crystal & space group & system & method & remark & result \\
\hline
ordered Sn3P0.5As1.5 & R-3m, no. 166 & P = 2 GPa & PBEsol & - & cell volume per atom 28.2 A^3/atom \\
VHfO4 & Cmmm, no. 65 & +1.6% axial strain in the [100] direction & PBE+U & - & largest local magnetic moment (spin contribution) 1.033 μ_B \\
molybdenum ditelluride (MoTe2) & - & two-dimensional crystal, -2% in-plane uniaxial strain perpendicular to the shortest lattice vector & PBEsol & doubtful & average DOS within approximately ±0.2 eV of the Fermi level 0.164 states/eV per atom \\
Mo5WN6 & C2/m, no. 12 & +3% axial strain in the [001] direction & PBEsol & - & average DOS within approximately ±0.4 eV of the Fermi level 0.495 states/eV per atom; ΔE vs. the undeformed cell 18.48 meV atom⁻¹; axial stress under uniaxial loading (tensile positive) 20.13 GPa \\
SnBa2Te4 & I4/mmm, no. 139 & - & MACE-MPA-0 (machine-learned potential) & - & E_f -0.93 eV/atom \\
ScHfCu2 & P4/mmm & +1% uniaxial strain along [100] & LDA & without LO-TO splitting & maximum zone-center phonon frequency (no LO-TO splitting) 235 cm⁻¹ \\
Hf2MgO5 & Cmcm, no. 63 & using the MgTi2O5 cell parameters & TPSS & - & calculated minimum direct band gap 5.446 eV \\
Ni3Co3Fe2 & P-4m2, no. 115 & - & PBE & - & average DOS within approximately ±0.2 eV of the Fermi level 0.729 states/eV per atom; spin polarization near the Fermi level -53.57 %; largest local magnetic moment (spin contribution) 2.716 μ_B \\